Relaxed structures from a DFT study of N on C's site at the Si core of the 30° Shockley partial in SiC (F-43m)

They can include metastable forms and reference structures, such as a clean host or a free molecule. Learned potentials proposed many of the starting structures, and made any amorphous part.

The defect in the dipole's cell (C287NSi288, charge -1), relaxed in r2SCAN:
576
Lattice="16.4965 -15.1155 0.7512 15.6266 15.1155 -0.6638 0 0 12.3218" pbc="T T T"
C 9.608 7.23 -0.275
Si 20.333 5.349 -0.169
C 20.322 7.225 -0.173
Si 11.402 7.854 -0.192
Si 22.089 7.859 -0.227
C 11.424 9.751 -0.171
C 16.855 2.197 -0.058
Si 13.271 2.825 -0.093
Si 18.613 2.831 -0.082
C 13.222 4.711 -0.146
C 18.572 4.714 -0.127
Si 15 5.337 -0.125
C 14.986 7.225 -0.135
Si 16.764 7.85 -0.131
C 16.771 9.737 -0.105
Si 13.218 10.369 -0.11
Si 18.547 10.361 -0.123
C 18.568 12.246 -0.07
Si 11.668 0.3 0.042
C 13.267 12.264 -0.038
Si 15.067 12.896 -0.019
C 9.974 -0.365 0.116
Si 9.99 -2.251 0.231
Si 20.63 -2.189 0.176
C 22.52 -5.333 0.315
C 24.32 -2.757 0.33
Si 8.253 -4.814 0.368
Si 24.311 -4.683 0.386
C 8.274 -2.995 0.363
C 6.464 -5.394 0.454
Si 4.706 -2.235 0.549
Si 26.138 -2.174 0.646
C 4.734 -0.339 0.66
Si 3.048 0.318 0.746
C 31.68 -0.321 0.845
C 26.289 -0.258 0.947
Si 29.929 0.317 0.896
C 3.235 2.209 0.916
Si 5.06 2.821 0.977
Si 26.542 2.901 1.131
C 5.099 4.713 1.059
C 26.53 4.752 1.169
Si 6.908 5.319 1.189
Si 8.711 7.87 1.24
C 7.368 -0.501 1.263
C 8.785 2.145 1.318
N 24.754 2.348 1.254
C 10.525 4.702 1.326
Si 22.987 5.39 1.286
C 22.985 7.251 1.296
Si 10.569 2.809 1.385
Si 21.264 2.848 1.4
C 15.902 4.711 1.423
C 21.234 4.728 1.363
Si 12.315 5.332 1.379
Si 17.675 5.337 1.413
C 12.303 7.226 1.362
C 17.657 7.223 1.405
Si 14.092 7.849 1.403
Si 19.43 7.849 1.378
C 14.105 9.742 1.43
C 19.43 9.73 1.399
Si 15.892 10.366 1.446
C 23.095 -0.29 1.483
Si 19.599 0.317 1.547
C 14.18 2.195 1.471
C 19.518 2.204 1.462
Si 15.952 2.823 1.471
C 15.932 12.259 1.509
Si 17.72 12.893 1.498
C 12.525 -0.325 1.62
C 17.846 -0.318 1.581
Si 9.004 0.269 1.572
Si 14.282 0.308 1.583
Si 24.728 0.521 1.61
C 14.396 -12.902 1.694
Si 16.186 -12.27 1.673
C 16.23 -10.382 1.732
Si 18.021 -9.753 1.744
Si 16.224 -4.719 1.741
C 16.174 -2.835 1.69
Si 12.613 -2.209 1.708
Si 17.945 -2.205 1.684
Si 12.693 -9.738 1.779
C 12.686 -7.862 1.799
C 18.033 -7.864 1.767
Si 14.468 -7.231 1.768
Si 19.825 -7.237 1.802
C 14.446 -5.35 1.755
C 19.814 -5.345 1.782
Si 10.891 -4.733 1.819
Si 21.603 -4.713 1.829
C 10.856 -2.854 1.783
C 21.563 -2.815 1.763
Si 7.36 -2.303 1.843
Si 23.341 -2.163 1.786
C 23.416 -7.885 1.918
Si 9.136 -7.246 1.898
C 9.125 -5.381 1.911
C 25.22 -5.329 1.963
Si 5.576 -4.765 2.01
C 5.589 -2.894 2.039
Si 27.024 -4.727 2.108
Si 5.798 0.274 2.116
C 27.061 -2.824 2.182
Si 28.882 -2.218 2.26
C 2.187 -0.327 2.279
Si 0.442 0.315 2.328
C 29.024 -0.319 2.414
Si 27.295 0.322 2.505
C 5.987 2.152 2.508
C 27.35 2.226 2.639
Si 25.664 5.391 2.737
Si 7.817 2.746 2.782
C 7.813 4.664 2.764
C 23.886 4.783 2.801
Si 9.606 5.321 2.839
C 9.608 7.229 2.806
C 22.174 2.224 2.929
Si 23.873 2.952 2.857
C 13.219 4.708 2.935
Si 20.335 5.351 2.912
C 14.987 7.225 2.945
C 20.324 7.23 2.907
Si 11.401 7.856 2.888
Si 22.091 7.867 2.852
C 11.42 9.756 2.908
Si 22.213 0.331 3.038
C 11.483 2.184 2.966
C 16.857 2.198 3.021
Si 13.264 2.82 2.99
Si 18.614 2.833 2.997
C 18.574 4.716 2.952
Si 14.999 5.336 2.956
Si 16.766 7.851 2.95
C 16.777 9.741 2.975
Si 13.214 10.371 2.972
Si 18.557 10.366 2.957
C 13.258 12.266 3.044
C 18.6 12.258 3.009
C 15.192 -0.322 3.127
C 20.487 -0.309 3.114
Si 11.586 0.303 3.135
Si 16.943 0.312 3.108
Si 15.056 12.896 3.063
C 17.056 -12.905 3.203
Si 13.526 -12.262 3.25
Si 18.856 -12.274 3.214
C 13.512 -2.841 3.248
C 18.856 -2.833 3.248
Si 15.272 -2.204 3.218
C 9.791 -0.344 3.217
C 13.563 -10.377 3.304
C 18.905 -10.385 3.285
Si 20.703 -9.762 3.34
Si 15.348 -9.746 3.282
C 15.354 -7.862 3.304
Si 17.137 -7.232 3.304
C 11.786 -5.359 3.343
C 17.122 -5.348 3.289
Si 13.554 -4.72 3.297
Si 18.902 -4.717 3.305
Si 9.946 -2.218 3.316
Si 20.627 -2.194 3.265
C 10.032 -7.868 3.41
C 20.722 -7.866 3.356
Si 11.804 -7.232 3.353
Si 22.516 -7.238 3.43
C 22.523 -5.329 3.395
C 24.332 -2.748 3.408
C 6.456 -5.376 3.535
Si 8.218 -4.734 3.455
Si 24.315 -4.679 3.466
C 8.18 -2.819 3.455
Si 4.768 -2.244 3.625
Si 26.175 -2.188 3.729
C 4.945 -0.351 3.716
Si 3.147 0.303 3.808
C 31.651 -0.322 3.93
C 26.415 -0.313 4.042
Si 29.905 0.316 3.988
Si 24.774 0.532 3.964
C 3.259 2.197 3.989
Si 5.075 2.81 4.05
C 5.105 4.708 4.132
Si 26.54 2.912 4.231
C 24.785 2.349 4.338
C 26.552 4.775 4.253
Si 6.91 5.318 4.265
Si 8.71 7.87 4.32
C 8.751 2.127 4.418
C 10.517 4.693 4.409
C 21.235 4.728 4.442
Si 22.99 5.386 4.376
C 12.301 7.224 4.441
C 22.986 7.25 4.371
C 14.183 2.195 4.549
C 19.516 2.205 4.54
Si 10.555 2.795 4.472
Si 21.266 2.848 4.486
C 15.903 4.71 4.503
Si 12.312 5.328 4.459
Si 17.677 5.336 4.494
C 17.657 7.222 4.486
Si 14.091 7.847 4.482
Si 19.43 7.847 4.46
C 14.105 9.741 4.508
C 19.428 9.727 4.483
Si 15.892 10.366 4.525
C 23.199 -0.269 4.588
Si 14.286 0.308 4.644
Si 19.588 0.316 4.639
Si 15.954 2.823 4.55
C 15.934 12.259 4.583
Si 17.722 12.894 4.569
C 12.532 -0.328 4.668
C 17.838 -0.318 4.665
C 14.383 -12.902 4.771
Si 16.178 -12.269 4.752
C 16.227 -10.381 4.813
Si 18.018 -9.75 4.825
C 18.033 -7.861 4.847
C 14.448 -5.346 4.838
Si 16.224 -4.718 4.823
C 10.857 -2.859 4.838
C 16.174 -2.834 4.772
C 21.576 -2.809 4.842
Si 12.614 -2.212 4.776
Si 17.943 -2.204 4.767
Si 8.932 0.262 4.824
Si 12.698 -9.728 4.865
C 12.693 -7.853 4.882
Si 14.47 -7.227 4.85
Si 19.825 -7.235 4.883
C 19.817 -5.342 4.862
Si 10.892 -4.736 4.886
Si 21.608 -4.707 4.909
Si 23.364 -2.147 4.873
C 23.417 -7.886 4.997
Si 9.137 -7.248 4.96
C 9.126 -5.384 4.956
C 25.219 -5.33 5.043
Si 5.573 -4.771 5.102
Si 7.338 -2.296 5.105
Si 27.023 -4.731 5.195
C 5.577 -2.903 5.152
C 27.059 -2.832 5.279
Si 28.875 -2.213 5.35
C 2.199 -0.324 5.322
Si 0.448 0.315 5.384
Si 5.721 0.291 5.37
C 29.002 -0.315 5.518
Si 27.25 0.336 5.605
C 5.954 2.176 5.607
C 7.339 -0.491 5.683
C 27.376 2.231 5.733
C 7.807 4.672 5.845
Si 25.657 5.394 5.816
Si 7.798 2.761 5.872
Si 23.889 2.913 5.903
C 23.883 4.779 5.891
Si 9.604 5.323 5.92
C 9.608 7.229 5.886
Si 22.091 7.857 5.933
C 11.499 2.185 6.045
C 22.163 2.227 6.014
C 13.223 4.711 6.015
C 18.574 4.714 6.033
Si 15.001 5.337 6.036
Si 20.336 5.347 5.993
C 14.986 7.225 6.026
C 20.323 7.224 5.987
Si 16.764 7.849 6.031
Si 11.402 7.853 5.969
C 11.423 9.75 5.989
Si 18.547 10.36 6.038
Si 22.252 0.343 6.101
C 16.855 2.197 6.103
Si 13.271 2.826 6.068
Si 18.615 2.831 6.079
C 16.771 9.737 6.056
Si 13.217 10.369 6.051
C 18.568 12.246 6.091
C 13.267 12.262 6.122
Si 15.066 12.896 6.142
C 15.175 -0.32 6.21
C 20.504 -0.304 6.177
Si 11.668 0.3 6.203
Si 16.934 0.311 6.19
C 17.058 -12.905 6.275
Si 13.528 -12.263 6.339
Si 18.859 -12.275 6.288
C 13.502 -2.836 6.329
C 18.859 -2.831 6.326
Si 15.266 -2.203 6.299
Si 20.63 -2.188 6.339
C 9.974 -0.365 6.277
C 13.568 -10.376 6.386
C 18.906 -10.386 6.359
Si 20.705 -9.766 6.416
Si 15.349 -9.746 6.364
C 15.356 -7.862 6.385
C 20.722 -7.87 6.435
Si 11.8 -7.226 6.433
Si 17.138 -7.231 6.385
C 11.778 -5.351 6.425
C 17.124 -5.348 6.37
Si 13.549 -4.717 6.377
Si 18.903 -4.717 6.385
Si 9.991 -2.251 6.392
C 10.024 -7.852 6.493
Si 22.515 -7.241 6.51
C 22.52 -5.334 6.476
Si 8.254 -4.814 6.529
Si 24.311 -4.683 6.547
C 8.274 -2.995 6.524
C 24.322 -2.76 6.492
C 6.465 -5.395 6.614
Si 4.706 -2.236 6.71
Si 26.145 -2.176 6.811
C 4.734 -0.34 6.821
Si 3.048 0.318 6.907
C 31.681 -0.322 7.005
C 26.302 -0.284 7.112
Si 29.928 0.316 7.057
C 3.234 2.209 7.076
Si 5.06 2.821 7.138
C 5.098 4.713 7.22
Si 26.524 2.897 7.3
C 26.546 4.767 7.331
Si 6.908 5.319 7.35
C 7.367 -0.502 7.424
C 24.754 2.347 7.422
Si 8.71 7.87 7.401
C 8.785 2.145 7.479
Si 10.569 2.809 7.546
C 10.525 4.702 7.487
C 21.237 4.727 7.525
Si 12.315 5.332 7.54
Si 22.993 5.387 7.451
C 12.303 7.226 7.523
C 22.985 7.253 7.458
Si 19.432 7.848 7.539
C 23.088 -0.31 7.647
C 14.182 2.196 7.632
C 19.517 2.204 7.624
Si 15.955 2.823 7.632
Si 21.269 2.843 7.562
C 15.904 4.71 7.584
Si 17.677 5.336 7.575
C 17.658 7.222 7.566
Si 14.092 7.849 7.564
C 14.105 9.742 7.591
C 19.431 9.729 7.56
Si 15.891 10.366 7.607
C 17.846 -0.319 7.742
Si 9.004 0.269 7.733
Si 14.283 0.309 7.744
Si 19.6 0.317 7.708
C 15.932 12.259 7.67
Si 17.72 12.893 7.659
Si 16.185 -12.27 7.834
Si 17.945 -2.205 7.845
C 12.526 -0.325 7.781
Si 24.725 0.524 7.753
C 14.399 -12.902 7.854
C 16.231 -10.382 7.893
Si 18.02 -9.753 7.905
Si 12.693 -9.733 7.942
C 18.033 -7.865 7.928
Si 14.469 -7.228 7.929
C 14.448 -5.347 7.916
C 19.812 -5.348 7.942
Si 16.225 -4.718 7.901
C 10.856 -2.853 7.944
C 16.174 -2.834 7.85
C 21.558 -2.824 7.924
Si 12.614 -2.209 7.869
Si 23.334 -2.165 7.945
C 12.692 -7.855 7.96
Si 19.824 -7.239 7.963
Si 10.891 -4.732 7.98
Si 21.6 -4.716 7.989
Si 7.361 -2.303 8.004
C 23.416 -7.886 8.079
Si 9.137 -7.245 8.06
C 9.125 -5.379 8.072
C 25.22 -5.331 8.124
Si 5.577 -4.767 8.171
C 5.59 -2.895 8.2
Si 27.025 -4.731 8.27
C 27.064 -2.833 8.346
Si 5.798 0.274 8.277
Si 28.882 -2.22 8.422
C 2.187 -0.327 8.44
Si 0.441 0.315 8.489
C 29.028 -0.322 8.576
Si 27.296 0.322 8.662
C 5.987 2.152 8.669
C 27.377 2.225 8.809
Si 7.817 2.746 8.942
C 7.813 4.664 8.925
Si 25.661 5.389 8.892
Si 23.887 2.944 8.993
C 23.88 4.795 8.98
Si 9.606 5.321 9
C 9.608 7.229 8.967
Si 22.093 7.865 9.015
C 11.483 2.184 9.127
C 22.167 2.223 9.103
C 13.219 4.708 9.096
C 18.576 4.715 9.114
Si 14.999 5.336 9.117
Si 20.339 5.349 9.073
C 14.987 7.224 9.106
C 20.325 7.229 9.069
Si 11.401 7.855 9.05
Si 16.766 7.851 9.111
C 16.777 9.74 9.136
C 11.42 9.753 9.071
Si 13.214 10.37 9.133
Si 18.557 10.366 9.118
Si 22.216 0.329 9.196
C 16.86 2.197 9.184
Si 13.265 2.82 9.15
Si 18.618 2.832 9.159
C 13.258 12.265 9.206
C 18.6 12.258 9.169
Si 15.056 12.895 9.225
C 15.192 -0.321 9.288
C 20.485 -0.312 9.275
Si 11.586 0.303 9.296
Si 16.943 0.312 9.269
C 17.056 -12.905 9.364
Si 13.529 -12.263 9.414
Si 18.856 -12.274 9.376
C 18.904 -10.385 9.446
Si 15.349 -9.746 9.443
C 13.513 -2.841 9.409
C 18.855 -2.834 9.409
Si 15.272 -2.204 9.378
Si 20.625 -2.196 9.423
C 9.791 -0.344 9.378
C 13.567 -10.376 9.465
Si 20.703 -9.762 9.501
C 15.355 -7.862 9.465
C 20.721 -7.867 9.517
Si 11.804 -7.231 9.512
Si 17.137 -7.232 9.465
C 11.787 -5.358 9.505
C 17.121 -5.348 9.45
Si 13.554 -4.72 9.457
Si 18.901 -4.719 9.465
Si 9.946 -2.218 9.477
C 10.033 -7.866 9.573
Si 22.516 -7.239 9.591
C 22.522 -5.331 9.556
Si 8.218 -4.734 9.616
Si 24.314 -4.68 9.626
C 8.18 -2.819 9.616
C 24.331 -2.751 9.569
C 6.457 -5.377 9.697
Si 4.768 -2.245 9.786
Si 26.175 -2.19 9.887
C 4.945 -0.351 9.877
Si 3.147 0.303 9.969
C 31.652 -0.323 10.092
Si 29.906 0.316 10.147
Si 24.77 0.514 10.116
C 26.419 -0.318 10.204
C 3.259 2.197 10.15
Si 5.075 2.81 10.211
C 5.105 4.708 10.293
Si 26.54 2.906 10.378
C 26.551 4.77 10.412
Si 6.91 5.318 10.426
C 24.787 2.331 10.527
Si 22.991 5.384 10.535
C 22.986 7.249 10.541
Si 8.71 7.87 10.481
C 8.751 2.127 10.579
Si 10.555 2.795 10.633
Si 21.272 2.846 10.644
C 10.517 4.693 10.57
C 21.236 4.727 10.608
Si 12.312 5.327 10.62
C 12.301 7.223 10.603
C 17.657 7.222 10.646
Si 14.092 7.847 10.643
Si 19.43 7.847 10.62
C 19.428 9.727 10.644
C 14.183 2.195 10.71
C 19.52 2.204 10.709
Si 15.954 2.823 10.711
C 15.903 4.71 10.664
Si 17.677 5.336 10.654
C 14.105 9.741 10.67
Si 15.892 10.366 10.685
C 15.934 12.259 10.744
Si 17.722 12.894 10.73
C 12.532 -0.328 10.829
C 17.838 -0.318 10.827
C 23.194 -0.278 10.753
Si 14.286 0.308 10.805
Si 19.589 0.315 10.798
C 14.388 -12.902 10.938
Si 16.18 -12.269 10.916
C 16.173 -2.834 10.934
Si 12.614 -2.212 10.937
Si 17.943 -2.205 10.927
C 16.228 -10.381 10.975
Si 12.697 -9.73 11.021
Si 18.019 -9.75 10.986
C 12.693 -7.854 11.043
C 18.032 -7.862 11.009
Si 14.47 -7.227 11.01
Si 19.824 -7.236 11.044
C 14.448 -5.347 10.999
C 19.816 -5.343 11.023
Si 10.892 -4.736 11.046
Si 16.224 -4.719 10.984
C 10.857 -2.859 10.999
C 21.573 -2.812 11.003
Si 23.36 -2.151 11.031
Si 8.932 0.262 10.985
Si 9.137 -7.248 11.119
C 9.126 -5.384 11.118
Si 21.606 -4.708 11.069
C 23.417 -7.886 11.158
C 25.218 -5.329 11.205
Si 5.573 -4.77 11.263
C 5.577 -2.903 11.313
Si 7.338 -2.296 11.266
Si 27.023 -4.731 11.357
C 27.057 -2.83 11.441
Si 28.875 -2.214 11.511
C 2.199 -0.324 11.484
Si 0.449 0.315 11.545
Si 5.721 0.291 11.531
C 29.002 -0.314 11.681
C 7.339 -0.491 11.844
Si 27.251 0.333 11.755
C 5.954 2.176 11.768
C 27.363 2.23 11.898
Si 7.798 2.761 12.033
Si 23.888 2.911 12.045
C 7.807 4.673 12.006
Si 25.658 5.393 11.967
C 23.889 4.763 12.065
Si 9.604 5.323 12.081
C 11.499 2.185 12.206
C 22.182 2.223 12.192
C 20.504 -0.304 12.339
Si 22.249 0.336 12.254
C 17.06 -12.905 12.438
C 15.175 -0.32 12.371
Si 16.933 0.311 12.351
Si 13.529 -12.262 12.5
Si 18.86 -12.275 12.45
C 13.565 -10.377 12.547
C 18.906 -10.385 12.521
Si 15.349 -9.746 12.525
C 15.355 -7.862 12.546
Si 17.138 -7.232 12.545
C 17.123 -5.348 12.531
Si 13.549 -4.718 12.538
Si 18.903 -4.717 12.546
C 13.502 -2.837 12.49
C 18.859 -2.831 12.488
Si 15.265 -2.203 12.46
Si 20.705 -9.766 12.577
C 20.722 -7.87 12.596
Si 11.799 -7.228 12.592
C 11.777 -5.353 12.586
C 10.023 -7.856 12.653
Si 22.515 -7.241 12.671
